Computed values

TiTaVSi6 in No. 3 / r2SCAN / mean atomic volume 13.7 Å³ per atom
AuTe2Cl in Cmcm, at 2 GPa / PBE (remark: doubtful) / electronic density of states near the Fermi level (within about 0.2 eV) 0.091 states/eV per atom